an isolated slab with 5 metal-atom layers built from bulk ferroelectric Pca21 ZrO2 in the (111) orientation (polar axis c, in-plane lattice relaxed, with areas as cut, bare) was studied in r²SCAN+rVV10 (remark: not checked against measurements; includes the effect of the field from its faces' net charge), where its energy gained by relaxing the in-plane lattice equals 9.4 meV per cation.